{"formula": "largely disordered Al3Ta on amorphous HfO2 with 7 O/nm² between them", "xc": "r²SCAN", "remark": "a learned potential made the glass", "work function of the parted electrode [eV]": 4.783}
{"formula": "crystalline NbZrN2/a-HfSiO4 interface, with 2 interfacial O atoms per nm²", "xc": "r²SCAN", "remark": "a learned potential made the glass", "work function of the parted electrode [eV]": 4.515, "unrelaxed work of separation [J/m²]": 2.485}
{"formula": "Ba3Mo/a-HfO2 interface", "xc": "r²SCAN", "remark": "a learned potential made the glass", "work function of the parted electrode [eV]": 2.337}
{"formula": "crystalline Hf3ZrC4/a-ZrO2 interface, with 4.5 interfacial O atoms per nm²", "xc": "r²SCAN", "remark": "a learned potential made the glass", "work function of the parted electrode [eV]": 4.820}
{"formula": "crystalline IrNb/a-HfSiO4 interface, with 4.5 interfacial O atoms per nm²", "xc": "r²SCAN", "remark": "a learned potential made the glass", "work function of the parted electrode [eV]": 5.017, "unrelaxed work of separation [J/m²]": 2.162}
{"formula": "crystalline Ti3YN4/a-HfO2 interface, with 4.5 interfacial O atoms per nm²", "xc": "r²SCAN", "remark": "a learned potential made the glass", "work function of the parted electrode [eV]": 4.803}
{"formula": "crystalline CuIr on amorphous HfO2 with 4.5 O/nm² between them", "xc": "r²SCAN", "remark": "a learned potential made the glass", "work function of the parted electrode [eV]": 6.083, "unrelaxed work of separation [J/m²]": 1.911}
{"formula": "crystalline IrW/a-HfO2 interface, with 7 interfacial O atoms per nm²", "xc": "r²SCAN", "remark": "a learned potential made the glass", "work function of the parted electrode [eV]": 6.082, "unrelaxed work of separation [J/m²]": 2.328}
{"formula": "Ti3Ca/a-Al2O3 interface", "xc": "r²SCAN", "remark": "a learned potential made the glass", "work function of the parted electrode [eV]": 2.761, "unrelaxed work of separation [J/m²]": 2.739}
{"formula": "crystalline Pd3Mo on amorphous HfO2", "xc": "r²SCAN", "remark": "a learned potential made the glass", "work function of the parted electrode [eV]": 4.756, "unrelaxed work of separation [J/m²]": 1.709}
{"formula": "largely disordered CdNi/a-Al2O3 interface, with 2 interfacial O atoms per nm²", "xc": "r²SCAN", "remark": "a learned potential made the glass", "work function of the parted electrode [eV]": 4.596, "unrelaxed work of separation [J/m²]": 1.712}
{"formula": "largely disordered CuMg on amorphous HfO2 with 7 O/nm² between them", "xc": "r²SCAN", "remark": "a learned potential made the glass", "work function of the parted electrode [eV]": 4.017}
{"formula": "Cu3Hf/a-HfO2 interface", "xc": "r²SCAN", "remark": "a learned potential made the glass", "work function of the parted electrode [eV]": 3.851, "unrelaxed work of separation [J/m²]": 2.344}
{"formula": "crystalline Ta3Mo/a-ZrO2 interface, with 2 interfacial O atoms per nm²", "xc": "r²SCAN", "remark": "a learned potential made the glass", "work function of the parted electrode [eV]": 4.738, "unrelaxed work of separation [J/m²]": 3.332}
{"formula": "crystalline MoWN2 on amorphous ZrO2 with 7 O/nm² between them", "xc": "r²SCAN", "remark": "a learned potential made the glass", "work function of the parted electrode [eV]": 5.144}
{"formula": "crystalline Ta3AlC4/a-HfO2 interface, with 7 interfacial O atoms per nm²", "xc": "r²SCAN", "remark": "a learned potential made the glass", "work function of the parted electrode [eV]": 5.379}